DFT results

formula	space group	system	functional	result
ordered Mg0.8Zn0.2Se	R3m, #160	at 1.5 gigapascals	r2SCAN meta-GGA	(V − V0)/V0 -2.689 %
TiZnAl	P-6m2, #187	-	r2SCAN meta-GGA	product of resistivity and electron mean free path in the ab plane 42.80 10⁻¹⁶ Ω m²; ρλ product along [001] 8.762 10⁻¹⁶ Ω m²
BeHg3S4	P-43m	-	r2SCAN meta-GGA	κl,avg (300 K) 0.931 W/m·K; isotopically pure lattice thermal conductivity κ_pure at 300 K, averaged over x, y and z 0.932 W/m·K
Cd3Be4S6Se	R3m, #160	-	DFT (PBEsol)	calculated direct gap Eg,dir 1.815 eV